{"formula": "α-aluminium oxide", "case": "substitutional zinc on the aluminum site (ZnAl), charge +1, spin 1, about C3 symmetry, nucleus: Al with 6 O at 1.84 to 1.96 Å, 1.9 Å from the atom with the most spin, mean of 3 alike", "xc": "r²SCAN on HSE06 geometries", "remark": "the isotropic part lacks core polarization", "²⁷Al isotropic hyperfine coupling constant [MHz]": -6.48, "axial hyperfine coupling constant b of ²⁷Al with A∥ = a + 2b [MHz]": 0.24}